Simulation summary

Task: estimate the r2SCAN meta-GGA result for a (021)-oriented Cs$_{2}$IrOCl$_{5}$ surface (Cmcm).
Answer: E$_{vac}$ − E$_{VBM}$ 5.77 eV

Q: What does r2SCAN meta-GGA give for a (010)-oriented wurtz-stannite Ag$_{2}$CdSiS$_{4}$ surface?
A: The E$_{vac}$ − E$_{VBM}$ is 5.66 eV.

Q: What does r2SCAN meta-GGA give for the (001) surface of WSeCl3 (C2/m)?
A: The E$_{vac}$ − E$_{VBM}$ is 7.00 eV.

Q: What does r²SCAN+rVV10 give for a (100)-oriented NaAs surface (P2$_{1}$/c)?
A: The E$_{vac}$ − E$_{VBM}$ is 3.27 eV.

Task: estimate the r2SCAN meta-GGA result for the (110) surface of CuBeGaSe3 (I-42d).
Answer: E$_{vac}$ − E$_{VBM}$ 5.34 eV

Task: estimate the r²SCAN+U result for a (110)-oriented α-NiMoO$_{4}$ surface (C2/m).
Answer: E$_{vac}$ − E$_{VBM}$ 6.58 eV

Q: What does r²SCAN+rVV10 give for a (021)-oriented Sc$_{3}$BO$_{6}$ surface (Pnma)?
A: The E$_{vac}$ − E$_{VBM}$ is 7.10 eV.

Task: estimate the r2SCAN meta-GGA result for a (010)-oriented ScAl$_{3}$N$_{4}$ surface (Cm).
Answer: E$_{vac}$ − E$_{VBM}$ 5.01 eV

Task: estimate the r²SCAN+rVV10 result for a (10$\bar{1}$4)-oriented NaBiSe$_{2}$ surface (R$\bar{3}$m).
Answer: E$_{vac}$ − E$_{VBM}$ 5.03 eV

Task: estimate the r²SCAN+rVV10 result for a (011)-oriented Zn$_{2}$NI surface (Pnma).
Answer: E$_{vac}$ − E$_{VBM}$ 6.10 eV

Task: estimate the r²SCAN+rVV10 result for a (10$\bar{1}$0)-oriented Ba$_{3}$Ca$_{3}$Sb$_{2}$N$_{2}$ surface (P6$_{3}$/mmc).
Answer: E$_{vac}$ − E$_{VBM}$ 3.15 eV

Task: estimate the r2SCAN meta-GGA result for a (11$\bar{3}$)-oriented double perovskite La$_{2}$MgSnO$_{6}$ surface.
Answer: E$_{vac}$ − E$_{VBM}$ 6.19 eV

Task: estimate the r²SCAN+rVV10 result for a (10$\bar{1}$0)-oriented ErCl$_{3}$ surface (P6$_{3}$/mmc) (remark: 4f levels left out).
Answer: E$_{vac}$ − E$_{VBM}$ 7.97 eV

Q: What does r²SCAN+rVV10 give for the (110) surface of Cu(NH3)Cl (I213)?
A: The E$_{vac}$ − E$_{VBM}$ is 4.44 eV.

Task: estimate the r²SCAN+rVV10 result for a (0001)-oriented hexagonal Ge$_{2}$Sb$_{2}$Te$_{5}$ surface.
Answer: E$_{vac}$ − E$_{VBM}$ 5.15 eV

Q: What does r²SCAN+rVV10 give for the (001) surface of AgIn2AsSe2 (I-4m2)?
A: The E$_{vac}$ − E$_{VBM}$ is 5.34 eV.